Simulation summary

Q: What does DFT (PBEsol) give for a (100)-oriented Hf1 O4 V1 surface [#65] (9.8 Å film)?
A: The surface energy σ is 1.0 J/m^2.

Q: What does DFT (PBEsol) give for the V_Co[0] defect in MgCo2S4 (magnesium cobalt sulfide) [#227] (28-atom cell)?
A: The mean outward relaxation of the nearest neighbours around the defect is 0.177 Å and the maximum host-atom displacement is 0.309 Å.